Relaxed structures from a DFT study of BaZrO3 (Pm-3m); cubic perovskite structure, in tension along [111]

They can include metastable forms, forms that only their symmetry keeps from distorting, and reference structures, such as a clean host or a free molecule. Many lattices were held, and may come from another functional.

The crystal (BaZrO3), relaxed in r2SCAN with its tensile strain held at 1% and its other strains free:
{"group": "R-3m", "cell": {"a": 5.932, "c": 7.357}, "sites": [["Ba", "3a", 0, 0, 0], ["O", "9e", 0, 0.5, 0], ["Zr", "3b", 0, 0, 0.5]]}

The crystal (BaZrO3), relaxed in r2SCAN with its tensile strain held at 2.5% and its other strains free:
{"group": "R-3m", "cell": {"a": 5.908, "c": 7.466}, "sites": [["Ba", "3a", 0, 0, 0], ["O", "9e", 0, 0.5, 0], ["Zr", "3b", 0, 0, 0.5]]}

The crystal (BaZrO3), relaxed in r2SCAN with its tensile strain held at 5% and its other strains free:
{"group": "R-3m", "cell": {"a": 5.872, "c": 7.648}, "sites": [["Ba", "3a", 0, 0, 0], ["O", "9e", 0, 0.5, 0], ["Zr", "3b", 0, 0, 0.5]]}

The crystal (BaZrO3), relaxed in r2SCAN with its tensile strain held at 7.5% and its other strains free:
{"group": "R-3m", "cell": {"a": 5.837, "c": 7.83}, "sites": [["Ba", "3a", 0, 0, 0], ["O", "9e", 0, 0.5, 0], ["Zr", "3b", 0, 0, 0.5]]}

The crystal (BaZrO3), relaxed in r2SCAN with its tensile strain held at 10% and its other strains free:
{"group": "R-3m", "cell": {"a": 5.804, "c": 8.012}, "sites": [["Ba", "3a", 0, 0, 0], ["O", "9e", 0, 0.5, 0], ["Zr", "3b", 0, 0, 0.5]]}

The crystal (BaZrO3), relaxed in r2SCAN with its tensile strain held at 12.5% and its other strains free:
{"group": "R-3m", "cell": {"a": 5.773, "c": 8.195}, "sites": [["Ba", "3a", 0, 0, 0], ["O", "9e", 0, 0.5, 0], ["Zr", "3b", 0, 0, 0.5]]}

The crystal (BaZrO3), relaxed in r2SCAN with its tensile strain held at 15% and its other strains free:
{"group": "R-3m", "cell": {"a": 5.743, "c": 8.377}, "sites": [["Ba", "3a", 0, 0, 0], ["O", "9e", 0, 0.5, 0], ["Zr", "3b", 0, 0, 0.5]]}

The crystal (BaZrO3), relaxed in r2SCAN with its tensile strain held at 17.5% and its other strains free:
{"group": "R-3m", "cell": {"a": 5.716, "c": 8.559}, "sites": [["Ba", "3a", 0, 0, 0], ["O", "9e", 0, 0.5, 0], ["Zr", "3b", 0, 0, 0.5]]}

The crystal (BaZrO3), relaxed in r2SCAN with its tensile strain held at 20% and its other strains free:
{"group": "R-3m", "cell": {"a": 5.691, "c": 8.741}, "sites": [["Ba", "3a", 0, 0, 0], ["O", "9e", 0, 0.5, 0], ["Zr", "3b", 0, 0, 0.5]]}

The crystal (BaZrO3), relaxed in r2SCAN with its tensile strain held at 22.5% and its other strains free:
{"group": "R-3m", "cell": {"a": 5.667, "c": 8.923}, "sites": [["Ba", "3a", 0, 0, 0], ["O", "9e", 0, 0.5, 0], ["Zr", "3b", 0, 0, 0.5]]}

The crystal (BaZrO3), relaxed in r2SCAN with its tensile strain held at 25% and its other strains free:
{"group": "R-3m", "cell": {"a": 5.646, "c": 9.105}, "sites": [["Ba", "3a", 0, 0, 0], ["O", "9e", 0, 0.5, 0], ["Zr", "3b", 0, 0, 0.5]]}

The crystal (BaZrO3), relaxed in r2SCAN with its tensile strain held at 27.5% and its other strains free:
{"group": "R-3m", "cell": {"a": 5.627, "c": 9.287}, "sites": [["Ba", "3a", 0, 0, 0], ["O", "9e", 0, 0.5, 0], ["Zr", "3b", 0, 0, 0.5]]}

The crystal (BaZrO3), relaxed in r2SCAN with its tensile strain held at 30% and its other strains free:
{"group": "R-3m", "cell": {"a": 5.61, "c": 9.469}, "sites": [["Ba", "3a", 0, 0, 0], ["O", "9e", 0, 0.5, 0], ["Zr", "3b", 0, 0, 0.5]]}

The crystal (BaZrO3), relaxed in r2SCAN with its tensile strain held at 32.5% and its other strains free:
{"group": "R-3m", "cell": {"a": 5.595, "c": 9.651}, "sites": [["Ba", "3a", 0, 0, 0], ["O", "9e", 0, 0.5, 0], ["Zr", "3b", 0, 0, 0.5]]}

The crystal (BaZrO3), relaxed in r2SCAN with its tensile strain held at 35% and its other strains free:
{"group": "R-3m", "cell": {"a": 5.581, "c": 9.834}, "sites": [["Ba", "3a", 0, 0, 0], ["O", "9e", 0, 0.5, 0], ["Zr", "3b", 0, 0, 0.5]]}

The crystal (BaZrO3), relaxed in r2SCAN with its tensile strain held at 37.5% and its other strains free:
{"group": "R-3m", "cell": {"a": 5.57, "c": 10.016}, "sites": [["Ba", "3a", 0, 0, 0], ["O", "9e", 0, 0.5, 0], ["Zr", "3b", 0, 0, 0.5]]}

The crystal (BaZrO3), relaxed in r2SCAN with its tensile strain held at 40% and its other strains free:
{"group": "R-3m", "cell": {"a": 5.56, "c": 10.198}, "sites": [["Ba", "3a", 0, 0, 0], ["O", "9e", 0, 0.5, 0], ["Zr", "3b", 0, 0, 0.5]]}

The crystal (BaZrO3), relaxed in r2SCAN with its tensile strain held at 42.5% and its other strains free:
{"group": "R-3m", "cell": {"a": 5.551, "c": 10.38}, "sites": [["Ba", "3a", 0, 0, 0], ["O", "9e", 0, 0.5, 0], ["Zr", "3b", 0, 0, 0.5]]}

The crystal (BaZrO3), relaxed in r2SCAN with its tensile strain held at 45% and its other strains free:
{"group": "R-3m", "cell": {"a": 5.544, "c": 10.562}, "sites": [["Ba", "3a", 0, 0, 0], ["O", "9e", 0, 0.5, 0], ["Zr", "3b", 0, 0, 0.5]]}

The crystal (BaZrO3), relaxed in r2SCAN with its tensile strain held at 47.5% and its other strains free:
{"group": "R-3m", "cell": {"a": 5.538, "c": 10.744}, "sites": [["Ba", "3a", 0, 0, 0], ["O", "9e", 0, 0.5, 0], ["Zr", "3b", 0, 0, 0.5]]}

The crystal (BaZrO3), relaxed in r2SCAN with its tensile strain held at 50% and its other strains free:
{"group": "R-3m", "cell": {"a": 5.532, "c": 10.926}, "sites": [["Ba", "3a", 0, 0, 0], ["O", "9e", 0, 0.5, 0], ["Zr", "3b", 0, 0, 0.5]]}

The crystal (BaZrO3), relaxed in r2SCAN with its tensile strain held at 55% and its other strains free:
{"group": "R-3m", "cell": {"a": 5.516, "c": 11.29}, "sites": [["Ba", "3a", 0, 0, 0], ["O", "9e", 0, 0.5, 0], ["Zr", "3b", 0, 0, 0.5]]}

The crystal (BaZrO3), relaxed in r2SCAN with its tensile strain held at 57.5% and its other strains free:
{"group": "R-3m", "cell": {"a": 5.505, "c": 11.472}, "sites": [["Ba", "3a", 0, 0, 0], ["O", "9e", 0, 0.5, 0], ["Zr", "3b", 0, 0, 0.5]]}

The crystal (BaZrO3), relaxed in r2SCAN with its tensile strain held at 52.5% and its other strains free:
{"group": "R-3m", "cell": {"a": 5.523, "c": 11.108}, "sites": [["Ba", "3a", 0, 0, 0], ["O", "9e", 0, 0.5, 0], ["Zr", "3b", 0, 0, 0.5]]}

The crystal (BaZrO3), relaxed in PBEsol with its tensile strain held at 1% and its other strains free:
{"group": "R-3m", "cell": {"a": 5.898, "c": 7.315}, "sites": [["Ba", "3a", 0, 0, 0], ["O", "9e", 0, 0.5, 0], ["Zr", "3b", 0, 0, 0.5]]}

The crystal (BaZrO3), relaxed in PBEsol with its tensile strain held at 2.5% and its other strains free:
{"group": "R-3m", "cell": {"a": 5.873, "c": 7.424}, "sites": [["Ba", "3a", 0, 0, 0], ["O", "9e", 0, 0.5, 0], ["Zr", "3b", 0, 0, 0.5]]}

The crystal (BaZrO3), relaxed in PBEsol with its tensile strain held at 5% and its other strains free:
{"group": "R-3m", "cell": {"a": 5.835, "c": 7.605}, "sites": [["Ba", "3a", 0, 0, 0], ["O", "9e", 0, 0.5, 0], ["Zr", "3b", 0, 0, 0.5]]}

The crystal (BaZrO3), relaxed in PBEsol with its tensile strain held at 7.5% and its other strains free:
{"group": "R-3m", "cell": {"a": 5.799, "c": 7.786}, "sites": [["Ba", "3a", 0, 0, 0], ["O", "9e", 0, 0.5, 0], ["Zr", "3b", 0, 0, 0.5]]}

The crystal (BaZrO3), relaxed in PBEsol with its tensile strain held at 10% and its other strains free:
{"group": "R-3m", "cell": {"a": 5.764, "c": 7.967}, "sites": [["Ba", "3a", 0, 0, 0], ["O", "9e", 0, 0.5, 0], ["Zr", "3b", 0, 0, 0.5]]}

The crystal (BaZrO3), relaxed in PBEsol with its tensile strain held at 12.5% and its other strains free:
{"group": "R-3m", "cell": {"a": 5.731, "c": 8.148}, "sites": [["Ba", "3a", 0, 0, 0], ["O", "9e", 0, 0.5, 0], ["Zr", "3b", 0, 0, 0.5]]}

The crystal (BaZrO3), relaxed in PBEsol with its tensile strain held at 15% and its other strains free:
{"group": "R-3m", "cell": {"a": 5.701, "c": 8.329}, "sites": [["Ba", "3a", 0, 0, 0], ["O", "9e", 0, 0.5, 0], ["Zr", "3b", 0, 0, 0.5]]}

The crystal (BaZrO3), relaxed in PBEsol with its tensile strain held at 17.5% and its other strains free:
{"group": "R-3m", "cell": {"a": 5.672, "c": 8.511}, "sites": [["Ba", "3a", 0, 0, 0], ["O", "9e", 0, 0.5, 0], ["Zr", "3b", 0, 0, 0.5]]}

The crystal (BaZrO3), relaxed in PBEsol with its tensile strain held at 20% and its other strains free:
{"group": "R-3m", "cell": {"a": 5.645, "c": 8.692}, "sites": [["Ba", "3a", 0, 0, 0], ["O", "9e", 0, 0.5, 0], ["Zr", "3b", 0, 0, 0.5]]}

The crystal (BaZrO3), relaxed in PBEsol with its tensile strain held at 22.5% and its other strains free:
{"group": "R-3m", "cell": {"a": 5.62, "c": 8.873}, "sites": [["Ba", "3a", 0, 0, 0], ["O", "9e", 0, 0.5, 0], ["Zr", "3b", 0, 0, 0.5]]}

The crystal (BaZrO3), relaxed in PBEsol with its tensile strain held at 25% and its other strains free:
{"group": "R-3m", "cell": {"a": 5.598, "c": 9.054}, "sites": [["Ba", "3a", 0, 0, 0], ["O", "9e", 0, 0.5, 0], ["Zr", "3b", 0, 0, 0.5]]}

The crystal (BaZrO3), relaxed in PBEsol with its tensile strain held at 27.5% and its other strains free:
{"group": "R-3m", "cell": {"a": 5.578, "c": 9.235}, "sites": [["Ba", "3a", 0, 0, 0], ["O", "9e", 0, 0.5, 0], ["Zr", "3b", 0, 0, 0.5]]}

The crystal (BaZrO3), relaxed in PBEsol with its tensile strain held at 30% and its other strains free:
{"group": "R-3m", "cell": {"a": 5.56, "c": 9.416}, "sites": [["Ba", "3a", 0, 0, 0], ["O", "9e", 0, 0.5, 0], ["Zr", "3b", 0, 0, 0.5]]}

The crystal (BaZrO3), relaxed in PBEsol with its tensile strain held at 32.5% and its other strains free:
{"group": "R-3m", "cell": {"a": 5.544, "c": 9.597}, "sites": [["Ba", "3a", 0, 0, 0], ["O", "9e", 0, 0.5, 0], ["Zr", "3b", 0, 0, 0.5]]}

The crystal (BaZrO3), relaxed in PBEsol with its tensile strain held at 35% and its other strains free:
{"group": "R-3m", "cell": {"a": 5.529, "c": 9.778}, "sites": [["Ba", "3a", 0, 0, 0], ["O", "9e", 0, 0.5, 0], ["Zr", "3b", 0, 0, 0.5]]}

The crystal (BaZrO3), relaxed in PBEsol with its tensile strain held at 37.5% and its other strains free:
{"group": "R-3m", "cell": {"a": 5.517, "c": 9.959}, "sites": [["Ba", "3a", 0, 0, 0], ["O", "9e", 0, 0.5, 0], ["Zr", "3b", 0, 0, 0.5]]}

The crystal (BaZrO3), relaxed in PBEsol with its tensile strain held at 40% and its other strains free:
{"group": "R-3m", "cell": {"a": 5.506, "c": 10.14}, "sites": [["Ba", "3a", 0, 0, 0], ["O", "9e", 0, 0.5, 0], ["Zr", "3b", 0, 0, 0.5]]}

The crystal (BaZrO3), relaxed in PBEsol with its tensile strain held at 42.5% and its other strains free:
{"group": "R-3m", "cell": {"a": 5.496, "c": 10.321}, "sites": [["Ba", "3a", 0, 0, 0], ["O", "9e", 0, 0.5, 0], ["Zr", "3b", 0, 0, 0.5]]}

The crystal (BaZrO3), relaxed in PBEsol with its tensile strain held at 45% and its other strains free:
{"group": "R-3m", "cell": {"a": 5.484, "c": 10.502}, "sites": [["Ba", "3a", 0, 0, 0], ["O", "9e", 0, 0.5, 0], ["Zr", "3b", 0, 0, 0.5]]}

The crystal (BaZrO3), relaxed in PBEsol with its tensile strain held at 52.5% and its other strains free:
{"group": "R-3m", "cell": {"a": 5.447, "c": 11.046}, "sites": [["Ba", "3a", 0, 0, 0], ["O", "9e", 0, 0.5, 0], ["Zr", "3b", 0, 0, 0.5]]}

The crystal (BaZrO3), relaxed in PBEsol with its tensile strain held at 55% and its other strains free:
{"group": "R-3m", "cell": {"a": 5.423, "c": 11.227}, "sites": [["Ba", "3a", 0, 0, 0], ["O", "9e", 0, 0.5, 0], ["Zr", "3b", 0, 0, 0.5]]}

The crystal (BaZrO3), relaxed in PBEsol with its tensile strain held at 57.5% and its other strains free:
{"group": "R-3m", "cell": {"a": 5.412, "c": 11.408}, "sites": [["Ba", "3a", 0, 0, 0], ["O", "9e", 0, 0.5, 0], ["Zr", "3b", 0, 0, 0.5]]}

The crystal (BaZrO3), relaxed in PBEsol with its tensile strain held at 47.5% and its other strains free:
{"group": "R-3m", "cell": {"a": 5.475, "c": 10.683}, "sites": [["Ba", "3a", 0, 0, 0], ["O", "9e", 0, 0.5, 0], ["Zr", "3b", 0, 0, 0.5]]}

The crystal (BaZrO3), relaxed in PBEsol with its tensile strain held at 50% and its other strains free:
{"group": "R-3m", "cell": {"a": 5.461, "c": 10.865}, "sites": [["Ba", "3a", 0, 0, 0], ["O", "9e", 0, 0.5, 0], ["Zr", "3b", 0, 0, 0.5]]}

The crystal (BaZrO3), relaxed in RPBE with its tensile strain held at 1% and its other strains free:
{"group": "R-3m", "cell": {"a": 6.011, "c": 7.455}, "sites": [["Ba", "3a", 0, 0, 0], ["O", "9e", 0, 0.5, 0], ["Zr", "3b", 0, 0, 0.5]]}

The crystal (BaZrO3), relaxed in RPBE with its tensile strain held at 2.5% and its other strains free:
{"group": "R-3m", "cell": {"a": 5.989, "c": 7.565}, "sites": [["Ba", "3a", 0, 0, 0], ["O", "9e", 0, 0.5, 0], ["Zr", "3b", 0, 0, 0.5]]}

The crystal (BaZrO3), relaxed in RPBE with its tensile strain held at 5% and its other strains free:
{"group": "R-3m", "cell": {"a": 5.954, "c": 7.75}, "sites": [["Ba", "3a", 0, 0, 0], ["O", "9e", 0, 0.5, 0], ["Zr", "3b", 0, 0, 0.5]]}

The crystal (BaZrO3), relaxed in RPBE with its tensile strain held at 7.5% and its other strains free:
{"group": "R-3m", "cell": {"a": 5.92, "c": 7.934}, "sites": [["Ba", "3a", 0, 0, 0], ["O", "9e", 0, 0.5, 0], ["Zr", "3b", 0, 0, 0.5]]}

The crystal (BaZrO3), relaxed in RPBE with its tensile strain held at 10% and its other strains free:
{"group": "R-3m", "cell": {"a": 5.888, "c": 8.119}, "sites": [["Ba", "3a", 0, 0, 0], ["O", "9e", 0, 0.5, 0], ["Zr", "3b", 0, 0, 0.5]]}

The crystal (BaZrO3), relaxed in RPBE with its tensile strain held at 12.5% and its other strains free:
{"group": "R-3m", "cell": {"a": 5.858, "c": 8.303}, "sites": [["Ba", "3a", 0, 0, 0], ["O", "9e", 0, 0.5, 0], ["Zr", "3b", 0, 0, 0.5]]}

The crystal (BaZrO3), relaxed in RPBE with its tensile strain held at 15% and its other strains free:
{"group": "R-3m", "cell": {"a": 5.83, "c": 8.488}, "sites": [["Ba", "3a", 0, 0, 0], ["O", "9e", 0, 0.5, 0], ["Zr", "3b", 0, 0, 0.5]]}

The crystal (BaZrO3), relaxed in RPBE with its tensile strain held at 17.5% and its other strains free:
{"group": "R-3m", "cell": {"a": 5.804, "c": 8.672}, "sites": [["Ba", "3a", 0, 0, 0], ["O", "9e", 0, 0.5, 0], ["Zr", "3b", 0, 0, 0.5]]}

The crystal (BaZrO3), relaxed in RPBE with its tensile strain held at 20% and its other strains free:
{"group": "R-3m", "cell": {"a": 5.78, "c": 8.857}, "sites": [["Ba", "3a", 0, 0, 0], ["O", "9e", 0, 0.5, 0], ["Zr", "3b", 0, 0, 0.5]]}

The crystal (BaZrO3), relaxed in RPBE with its tensile strain held at 22.5% and its other strains free:
{"group": "R-3m", "cell": {"a": 5.759, "c": 9.042}, "sites": [["Ba", "3a", 0, 0, 0], ["O", "9e", 0, 0.5, 0], ["Zr", "3b", 0, 0, 0.5]]}

The crystal (BaZrO3), relaxed in RPBE with its tensile strain held at 25% and its other strains free:
{"group": "R-3m", "cell": {"a": 5.739, "c": 9.226}, "sites": [["Ba", "3a", 0, 0, 0], ["O", "9e", 0, 0.5, 0], ["Zr", "3b", 0, 0, 0.5]]}

The crystal (BaZrO3), relaxed in RPBE with its tensile strain held at 27.5% and its other strains free:
{"group": "R-3m", "cell": {"a": 5.722, "c": 9.411}, "sites": [["Ba", "3a", 0, 0, 0], ["O", "9e", 0, 0.5, 0], ["Zr", "3b", 0, 0, 0.5]]}

The crystal (BaZrO3), relaxed in RPBE with its tensile strain held at 30% and its other strains free:
{"group": "R-3m", "cell": {"a": 5.706, "c": 9.595}, "sites": [["Ba", "3a", 0, 0, 0], ["O", "9e", 0, 0.5, 0], ["Zr", "3b", 0, 0, 0.5]]}

The crystal (BaZrO3), relaxed in RPBE with its tensile strain held at 32.5% and its other strains free:
{"group": "R-3m", "cell": {"a": 5.692, "c": 9.78}, "sites": [["Ba", "3a", 0, 0, 0], ["O", "9e", 0, 0.5, 0], ["Zr", "3b", 0, 0, 0.5]]}

The crystal (BaZrO3), relaxed in RPBE with its tensile strain held at 35% and its other strains free:
{"group": "R-3m", "cell": {"a": 5.681, "c": 9.964}, "sites": [["Ba", "3a", 0, 0, 0], ["O", "9e", 0, 0.5, 0], ["Zr", "3b", 0, 0, 0.5]]}

The crystal (BaZrO3), relaxed in RPBE with its tensile strain held at 37.5% and its other strains free:
{"group": "R-3m", "cell": {"a": 5.671, "c": 10.149}, "sites": [["Ba", "3a", 0, 0, 0], ["O", "9e", 0, 0.5, 0], ["Zr", "3b", 0, 0, 0.5]]}

The crystal (BaZrO3), relaxed in RPBE with its tensile strain held at 40% and its other strains free:
{"group": "R-3m", "cell": {"a": 5.663, "c": 10.333}, "sites": [["Ba", "3a", 0, 0, 0], ["O", "9e", 0, 0.5, 0], ["Zr", "3b", 0, 0, 0.5]]}

The crystal (BaZrO3), relaxed in RPBE with its tensile strain held at 42.5% and its other strains free:
{"group": "R-3m", "cell": {"a": 5.655, "c": 10.518}, "sites": [["Ba", "3a", 0, 0, 0], ["O", "9e", 0, 0.5, 0], ["Zr", "3b", 0, 0, 0.5]]}

The crystal (BaZrO3), relaxed in RPBE with its tensile strain held at 45% and its other strains free:
{"group": "R-3m", "cell": {"a": 5.649, "c": 10.702}, "sites": [["Ba", "3a", 0, 0, 0], ["O", "9e", 0, 0.5, 0], ["Zr", "3b", 0, 0, 0.5]]}

The crystal (BaZrO3), relaxed in RPBE with its tensile strain held at 47.5% and its other strains free:
{"group": "R-3m", "cell": {"a": 5.643, "c": 10.887}, "sites": [["Ba", "3a", 0, 0, 0], ["O", "9e", 0, 0.5, 0], ["Zr", "3b", 0, 0, 0.5]]}

The crystal (BaZrO3), relaxed in RPBE with its tensile strain held at 52.5% and its other strains free:
{"group": "R-3m", "cell": {"a": 5.629, "c": 11.256}, "sites": [["Ba", "3a", 0, 0, 0], ["O", "9e", 0, 0.5, 0], ["Zr", "3b", 0, 0, 0.5]]}

The crystal (BaZrO3), relaxed in RPBE with its tensile strain held at 55% and its other strains free:
{"group": "R-3m", "cell": {"a": 5.621, "c": 11.44}, "sites": [["Ba", "3a", 0, 0, 0], ["O", "9e", 0, 0.5, 0], ["Zr", "3b", 0, 0, 0.5]]}

The crystal (BaZrO3), relaxed in RPBE with its tensile strain held at 57.5% and its other strains free:
{"group": "R-3m", "cell": {"a": 5.599, "c": 11.625}, "sites": [["Ba", "3a", 0, 0, 0], ["O", "9e", 0, 0.5, 0], ["Zr", "3b", 0, 0, 0.5]]}

The crystal (BaZrO3), relaxed in RPBE with its tensile strain held at 50% and its other strains free:
{"group": "R-3m", "cell": {"a": 5.635, "c": 11.071}, "sites": [["Ba", "3a", 0, 0, 0], ["O", "9e", 0, 0.5, 0], ["Zr", "3b", 0, 0, 0.5]]}
